DFT results

Cu3 O6 Sc1 Y2 [C2/m]; DFT-PBEsol (remark: without LO-TO splitting); highest zone-center phonon 682 cm⁻¹
Al1 V1 Zn2 [P4/mmm]; DFT-r2SCAN; density of states within about 0.2 eV of the Fermi level 0.297 states/eV per atom; mean Fermi velocity 4.916 10⁵ m/s
alpha′-Ag3In [Pm-3m]; DFT (LDA); density of states within about 0.4 eV of the Fermi level 0.313 states/eV per atom
Cu2 Sc3 Zr1 [P4/mmm]; DFT-HSE06; volume 19.6 Å³ per atom
C2 Ca1 [P4₂/mnm]; DFT-r2SCAN; highest zone-centre vibration of the computed cell 1949 cm⁻¹
ordered ZrS₁.₅Se₀.₅ [Pm]; vdW-DF-cx; formation energy -1.70 eV per atom
As1 Ba1 H1 Zn1 [P3m1], at the lattice parameters of BaZnPH; DSH; calculated band gap 2.13 eV
Ag3 Na1 Se4 Zr1 [P4̄3m], (111) biaxial strain, ε = +2%; optB88-vdW; calculated smallest direct gap 1.451 eV
Sn5GeSiC3 [Cm]; DFT-PBEsol; density of states within about 0.4 eV of the Fermi level 0.126 states/eV per atom; highest zone-centre vibration of the computed cell 581.4 cm⁻¹; energy of mixing from Sn5GeSi4 and Sn5GeC4 in the Imm2 structure 76.96 meV/atom
Ru1 Sc1 Zn2 [I4/mmm]; PET-OMAD-S (machine-learned potential); lowest optical phonon at the zone centre (negative if imaginary) 147.4 cm⁻¹
Au1 Ba2 P1 [Fm3̄m]; vdW-DF2; hole mass (harmonic mean over directions) 0.315 m_e; shear modulus (Hill average) 17.56 GPa; Young's modulus (Hill average) 45.23 GPa; elastic constant C11 77.90 GPa; elastic constant C12 14.32 GPa
Ba1 Mg1 S2 [Cmcm]; DFT-r2SCAN; hole mass (harmonic mean over directions) 0.774 m_e
Al1 Ga2 In1 Sb4 [P4̄2m], (001) biaxial strain, ε = +2%; SevenNet-l3i5 (machine-learned potential) (remark: without LO-TO splitting); highest zone-center phonon 250 cm⁻¹
Ag1 Al1 Mg2 S4 [I4̄2m]; r²SCAN+D4; electron effective mass 0.26 electron masses
Ge1 La3 [Pm3̄m]; DFT-PBEsol; density of states within about 0.2 eV of the Fermi level 1.222 states/eV per atom; shear modulus (Hill average) 27.94 GPa; Young's modulus (Hill average) 70.98 GPa; elastic constant C11 78.38 GPa; elastic constant C12 37.99 GPa; elastic constant C44 34.74 GPa
Cd4SSe2Te [P-4m2], at 2 GPa; PBEsol+D3(BJ)-ATM; calculated band gap 0.56 eV